DFT results

Calculations on LaGeSi (space group I41md) with DFT-r2SCAN yield a volume of 23 A^3/atom. With DFT-r2SCAN, we obtain for NaZnN (sodium zinc nitride) (space group P42/mmc) a volume of 15 A^3/atom.